Computed values

Task: estimate the CAM-B3LYP+SOC result for neutral Si_Sn in SnGe10Si (P3m1) (48-site supercell).
Answer: calculated widest gap near the Fermi level 2.409 eV and calculated gap between filled and empty levels 2.409 eV

Task: estimate the HSE06 result for the (010) surface plane of LiMnF4 (P21/c) (film 7.0 angstroms in thickness).
Answer: calculated band gap 4.3 eV